With HSE, we obtain for Fe on Sn's site in rutile SnO2 (P42/mnm) (charge 0, spin 2, about D2h symmetry, nucleus: Sn with 6 O at 2.05 to 2.11 Å, 3.16 Å from the atom with the most spin, mean of 2 alike) (remark: the isotropic part lacks core polarization) a smallest-magnitude ¹¹⁹Sn A-tensor principal component of -59.0 MHz, an intermediate-magnitude principal value of the ¹¹⁹Sn hyperfine tensor of -59.1 MHz and a tin-119 hyperfine tensor eigenvalue with the largest absolute value of -66.9 MHz.